Task: estimate the r2SCAN result for orthorhombic ordered In$_{0.5}$Al$_{0.5}$P$_{0.5}$As$_{0.5}$ (space group Pmm2).
Answer: energy of formation -0.52 eV/atom

Q: What does MS2 give for spinel CoCr2O4 (space group Fd-3m) (remark: doubtful: it includes the strain energy of another functional's geometry)?
A: The energy of formation is -2.12 eV/atom.
As measured, CoCr2O4 (Fd-3m) has a formation enthalpy of -1438 kJ/mol (298 K).

Task: estimate the r2SCAN result for tetragonal CNNb$_{2}$ (space group I4/mmm).
Answer: energy of formation -0.95 eV/atom

Q: What does revPBE give for trigonal ordered In$_{0.25}$Ga$_{0.25}$Al$_{0.5}$N (space group P3m1)?
A: The energy of formation is -0.54 eV/atom.

Q: What does PBE give for Rb2S (space group Pnma)?
A: The energy of formation is -1.01 eV/atom.
As measured, Rb2S (Fm-3m) has a formation enthalpy of -348.3 kJ/mol (298 K).

Task: estimate the PET-MAD-S 1.6 (machine-learned potential) result for cubic CdGeNa$_{2}$ (space group F$\bar{4}$3m).
Answer: energy of formation -0.15 eV/atom

Task: estimate the MACE-MPA-0+D3(BJ) (machine-learned potential) result for orthorhombic CsCuO (space group Cmcm).
Answer: energy of formation -1.03 eV/atom

Q: What does revPBE give for trigonal C$_{2}$HfSi (space group P3m1) (remark: doubtful: it includes the strain energy of another functional's geometry)?
A: The energy of formation is -0.11 eV/atom.

Q: What does r2SCAN give for HfZr2GeO8 (space group Amm2) (remark: doubtful: it includes the strain energy of another functional's geometry)?
A: The energy of formation is -3.12 eV/atom.

Task: estimate the PBEsol result for rhombohedral Co$_{7}$Nb$_{3}$W$_{3}$ (space group R3m).
Answer: energy of formation -0.15 eV/atom

Q: What does PET-OMAD-S (machine-learned potential) give for tetragonal Sb$_{2}$SnTe$_{4}$ (space group I$\bar{4}$m2)?
A: The energy of formation is -0.07 eV/atom.
Experiment gives Sb2SnTe4 (R-3m) a formation enthalpy of -140.4 kJ/mol (298 K, EMF).

Q: What does PET-OMat-S (machine-learned potential) give for HfNiSi4 (space group R-3m)?
A: The energy of formation is -0.35 eV/atom.